Computed values

1. TaNbTe2 (space group P-62m): HSE12 average volume per atom 20.9 Å³ per atom
2. CsTlCu2Br3Cl (space group P1), +2.4% biaxial strain in the (001) plane: PET-MAD-S 1.6+D3(BJ) (machine-learned potential) average volume per atom 32.9 Å³ per atom
3. Al3BN3P (space group P3m1): optB88-vdW average volume per atom 11.1 Å³ per atom
4. Zr3Te (space group Pm-3m): PBEsol average volume per atom 21.1 Å³ per atom